Simulation summary

| Compound | Symmetry | System | Method | Computed energy gap [eV] |
|---|---|---|---|---|
| monoclinic InGaSe$_{2}$ | Cm | - | hybrid DFT (HSE06) | 1.12 |
| BaPdZnIn | R3m | - | hybrid DFT (HSE06) | 0.00 |
| tetragonal Be$_{2}$Hg$_{2}$ZnS$_{5}$ | I-4m2 | -3.6% uniaxial strain along [110] | DD-PBE0 | 1.96 |
| rhombohedral MgZn$_{4}$SSe$_{4}$ | R3m | at 1.5 GPa | HLE16 | 2.90 |